Computed values

* Sb2S3 in Pnma, scheme: MBD-FI, parts: chains: HSE06+MBD-FI (on r²SCAN+D3's structures) binding energy of chains in HSE06+MBD-FI 354 meV/Å